We ran r²SCAN+rVV10 on ScAuBaTe$_2$Se in #63 and found that its energy separation ΔE to the next valence band is 0.20 eV.